At the HSE06 level, the (100) Ga2In3Sb5 surface in No. 119 (6.7 Å film) shows an ionization energy of 4.85 eV. At the HSE06 level, the (100) surface of NaCoF3 in Pnma (8.4 Å film) (remark: not the ground state) shows an ionization energy of 7.01 eV. At the WC level, the (001) Ge2Si3 surface in No. 15 (15.5 Å film, hydrogen-capped) shows an ionization energy of 4.55 eV. At the PBEsol level, a (110) slab of ClLi (about 12 Å thick, with Ag for the outermost Li) shows an ionization energy of 5.90 eV. According to HSE06, the (100) surface of In2Al3P5 in C2 (13.3 Å film) has an ionization energy of 5.08 eV. According to HSE06, the (001) surface of Ca2GeS4 in Fddd (11.3 Å film) has an ionization energy of 6.79 eV. According to PBEsol, a (110) slab of Cs2F6RbSc (about 13 Å thick (on the ordered crystal's own axes), with Cl for the outermost F) has an ionization energy of 5.83 eV. According to HISS, the (001) surface of NaLiZnSe2 in C2/m (7.9 Å film) has an ionization energy of 5.38 eV.